Computed values

Formula  Symmetry  System  Theory  Remark  Result
Ru  P63/mmc  randomly placed Nb atoms on Ru sites, 6.2 per 100 lattice sites  r²SCAN on PBEsol geometries  -  estimated relative weight of Ru states in the Fermi-level PDOS 95 %; estimated relative weight of Nb states in the Fermi-level PDOS 5 %
Hf2Si  I4/mcm  randomly placed Hf vacancies, 6.2 per 100 lattice sites, or 9% of the Hf sites  r²SCAN on PBEsol geometries  not fully relaxed  estimated relative weight of Hf states in the Fermi-level PDOS 95 %; estimated relative weight of Si states in the Fermi-level PDOS 5 %
Al  Fm-3m  randomly placed Ga atoms on Al sites, 25.0 per 100 lattice sites  r²SCAN on PBEsol geometries  a cell changed shape, which a film might not allow  estimated relative weight of Al states in the Fermi-level PDOS 52 %; estimated relative weight of Ga states in the Fermi-level PDOS 48 %
CoSi2  Fm-3m  randomly placed F atoms on Co sites, 2.9 per 100 lattice sites, or 9% of the Co sites  r²SCAN on PBEsol geometries  many defects may have changed form on relaxing; not fully relaxed  estimated relative weight of Co states in the Fermi-level PDOS 74 %; estimated relative weight of Si states in the Fermi-level PDOS 25 %; estimated relative weight of F states in the Fermi-level PDOS 1 %
cubic ScAl₃  Pm3̄m  randomly placed Si atoms on Al sites, defect-to-lattice-site ratio 5.8:100, corresponding to 8% of the aluminum positions  r²SCAN on PBEsol geometries  -  estimated relative weight of Sc states in the Fermi-level PDOS 66 %; estimated relative weight of Al states in the Fermi-level PDOS 30 %; estimated relative weight of Si states in the Fermi-level PDOS 5 %
cubic AlRh  Pm3̄m  randomly placed Cl atoms on Rh sites, defect-to-lattice-site ratio 11.8:100, corresponding to 24% of the rhodium positions  r²SCAN on PBEsol geometries  the lattice partly rebuilt itself on relaxing; a cell changed shape, which a film might not allow; not fully relaxed  estimated relative weight of Rh states in the Fermi-level PDOS 85 %; estimated relative weight of Al states in the Fermi-level PDOS 10 %; estimated relative weight of Cl states in the Fermi-level PDOS 5 %
orthorhombic TiSi₂  Fddd  randomly placed Ru atoms on Ti sites, defect-to-lattice-site ratio 6.2:100, corresponding to 19% of the titanium positions  r²SCAN on PBEsol geometries  -  estimated relative weight of Ti states in the Fermi-level PDOS 65 %; estimated relative weight of Si states in the Fermi-level PDOS 17 %; estimated relative weight of Ru states in the Fermi-level PDOS 19 %
cubic Cu  Fm3̄m  randomly placed Pd atoms on Cu sites, 5.8 defects per 100 lattice sites  r²SCAN on PBEsol geometries  -  estimated relative weight of Cu states in the Fermi-level PDOS 90 %; estimated relative weight of Pd states in the Fermi-level PDOS 10 %